| Formula | Symmetry | Functional | Optical reflectivity R at 450 nm [%] | Optical reflectivity R at 550 nm [%] | Optical reflectivity R at 633 nm [%] | Optical reflectivity R at 650 nm [%] |
|---|---|---|---|---|---|---|
| NdCoSi3 | I4mm | DFT-r2SCAN | 53 | 55 | 57 | 57 |
| La7In3N2 | Cmmm | DFT-r2SCAN | 47 | 56 | 59 | 59 |
| Fe7Ge | I4/mmm | DFT-r2SCAN | 54 | 58 | 60 | 60 |
| Rh5Ir3 | Pmm2 | DFT-r2SCAN | 78 | 81 | 80 | 80 |